DFT results

compound & space group & method & result \\
\hline
rhombohedral C8H10CuNS & R3 & r²SCAN+rVV10 & electron mass (in the ab plane) 2.4 m_e; electron mass (along c) 2.6 m_e \\
monoclinic cesium sodium thallium oxide (Cs2Na3TlO4) & P21/c & r2SCAN & electron mass (at 24° from [101]) 0.40 m_e; electron mass (across that direction) 0.46 m_e \\
Ag2InAsSe4 & P1 & r²SCAN+rVV10 & electron mass (at 9° from c) 0.33 m_e; electron mass (at 12° from the normal to the bc plane) 0.39 m_e; electron mass (at 18° from the normal to the ac plane) 0.46 m_e \\
monoclinic Na3SnSi3O9F & C2/m & r2SCAN & electron mass (at 15° from [10−1]) 0.50 m_e; electron mass (at 13° from [101]) 0.55 m_e; electron mass (along b) 0.56 m_e \\
Ca3Pb(CO3)4 & R32 & r2SCAN & electron mass (in the ab plane) 7.1 m_e; electron mass (along c) 5.6 m_e \\
PbCl2-type barium chlorobromide & Pnma & r²SCAN+rVV10 & electron mass (along b) 0.61 m_e; electron mass (along a) 0.62 m_e; electron mass (along c) 0.66 m_e \\
orthorhombic gallium(I) tetrachloroaluminate & Pnna & r²SCAN+rVV10 & electron mass (along c) 0.82 m_e; electron mass (along b) 1.5 m_e; electron mass (along a) 2.1 m_e \\
triclinic potassium lithium mercury fluoride (KLiHg2F8) & P-1 & r2SCAN & electron mass (at 27° from [10−1]) 18 m_e \\